Calculated properties

formula; space group; method; mean interatomic distance between chromium and its 4 nearest neighbouring atoms [Å]; mean interatomic distance between nickel and its 4 nearest neighbouring atoms [Å]
C2 Cr3 N2 Ni3; Cm; PBEsol; 1.983; 2.020